{"formula": "orthorhombic SrHfO3", "sg": "Pnma", "case": "+2.4% biaxial strain in the (001) plane", "xc": "PET-OMat-S (machine-learned potential)", "E_strain [meV atom⁻¹]": 13.64, "mean in-plane stress (negative in compression) [GPa]": 6.356}
{"formula": "GeSi3C6", "sg": "Cm", "case": "+2% biaxial strain in the (001) plane, other dimensions held", "xc": "MACE-MPA-0 (machine-learned potential)", "remark": "doubtful: this method may have relaxed the cell to another structure than the given one", "E_strain [meV atom⁻¹]": 8.084, "mean in-plane stress (negative in compression) [GPa]": 5.942}